According to RPBE, Al diffusion along the coincidence interface of Ru(0001) with Ti-terminated TiN(111) (coincidence-site match of 16:13 surface cells, θ = 13.9°, TiN strain 0.3%, 0.3%) (remark: the same calculation in r2SCAN missed its lab check; an idealized interface) has a ΔE_sub of Al relative to the most stable Al state there of 0.00 eV and an excess energy of the Al_Ru–V_Ru defect complex over the most favorable Al state there of 1.47 eV.